ZrCl4 on amorphous SiO2 with 4.1 OH/nm², undissociated, 0.69 molecules/nm² by ωB97M-V//r2SCAN+rVV10 (remark: the same calculation in r2SCAN+rVV10 missed its lab check; distant slab atoms move, so it may depend on the cell's size; one small patch, and a learned potential made the glass; the surface is metastable, as it has a lower form) -> Ead (negative values indicate attraction to the surface) -1.40 eV